First-principles data

When an O atom (bonded to 1 In, 1 Ga and 1 Zn; 3.97 Å from the defect) at an O vacancy holding two H (charge 0; as two H on metals; the missing O was bonded to 1 Ga and 2 Zn; nearest metals Ga at 1.8 Å, Zn at 2.0 Å, Zn at 2.8 Å, In at 2.9 Å and Ga at 3.7 Å) in amorphous InGaZnO4 of low density (4.75 g/cm³) is calculated with LAK on r²SCAN geometries (remark: such values missed their lab check; a learned potential made the glass), the ¹⁷O quadrupole coupling C_Q (eQV_zz/h) is 3.30 MHz.